Computed values

r²SCAN gives an In vacancy near the Al₂O₃/cation-terminated In₀.₅Ga₀.₅As(001) interface (9.3 Å into the In0.5Ga0.5As from interface 2, the lower cation-terminated (001) face of In0.5Ga0.5As against Al2O3, at a site bonded to 4 As) (remark: one site in one model; the defect moves or rebonds away from this site; the same calculation in HSE06 missed its lab check) a transition level above valence band of In0.5Ga0.5As (+1/-2) of 0.17 eV.